Computed values

SevenNet-l3i5 (machine-learned potential) predicts that Au$_{6}$Pd in #123 has a ΔE$_{f}$ of 0.02 eV/atom.